HSE06 on r2SCAN geometries gives InSb (space group F-43m) doped with 4.5×10²⁰ cm⁻³ Ca occupying 3.12% of the In sublattice (regular array of uncharged dopant atoms, r2SCAN+rVV10-optimized cell of the undoped host, spin-orbit effects omitted) (remark: this method missed its lab check) a blue shift of the absorption edge of 0.451 eV, a hole Drude effective mass of 0.413 mₑ and a Drude plasma frequency of 1.23 eV.

LAK on r2SCAN geometries gives InSb (F-43m) with Mg on 3.12% of the In sites (4.5×10²⁰ cm⁻³) (periodic array of neutral dopants, at the undoped r2SCAN+rVV10 lattice, no spin-orbit coupling) (remark: the same calculation in HSE06 missed its lab check) a blue shift of the absorption edge of 0.447 eV, a hole Drude effective mass of 0.390 mₑ and a Drude plasma frequency of 1.26 eV.

DFT-r2SCAN gives GaAs (F-43m) at 6.25% Hg occupancy of the Ga site (1.4×10²¹ Hg atoms per cm³) (periodic dopants in the neutral charge state, lattice vectors of the r2SCAN-relaxed undoped host, spin-orbit effects omitted) (remark: the same calculation in HSE06 missed its lab check) a blue shift of the absorption edge of 0.455 eV.

DFT-r2SCAN gives heavily doped InGaZnO4 (R3m) in which 1.4×10²¹ germanium atoms per cm³ replace 11.1% of the zinc atoms (crystalline, separate Ga and Zn layers, periodic dopants (q = 0, site sym. m), undoped r2SCAN cell, w/o SOC) (remark: the same calculation in HSE06 missed its lab check) a ΔEBM (pristine host, rigid-band model, equal electron density) of 1.882 eV, a rigid-band conductivity effective mass of the pure host at the same free-electron density of 0.639 mₑ and a ħω_p (unscreened, undoped host in the RBA, equal electron density) of 2.42 eV.